Calculated properties

Calculations on a Ga atom (neighbours O at 1.84, 1.85 and 1.87 Å; H at 1.57 Å; nearest metal Zn at 2.96 Å; 1.57 Å from the defect) at an O vacancy holding one H (charge +1; as H on metal; the missing O was bonded to 1 In, 1 Ga and 2 Zn; nearest metals Ga at 1.9 Å, In at 2.3 Å, Zn at 2.6 Å, Zn at 3.1 Å and In at 3.6 Å) in amorphous InGaZnO4 with HSE06 ΔSCF on r2SCAN geometries (remark: not checked against measurements; a learned potential made the glass; includes a lasting rearrangement of the glass; without the cell's charged background, about 0.2 eV higher per unit of positive charge) yield a Ga 2p core-level shift (CLS) from the mean Ga binding energy in the pristine film of -0.19 eV.
With LAK ΔSCF on r2SCAN geometries, we obtain for a Ga atom (neighbours O at 1.88, 1.91, 1.94, 1.95 and 2.06 Å; nearest metal Ga at 2.71 Å) in amorphous Ga2O3 (defect-free, quenched sample 4) (remark: not checked against measurements; a learned potential made the glass) a Ga 2p core-level shift (CLS) from the mean Ga binding energy in the pristine film of 0.09 eV.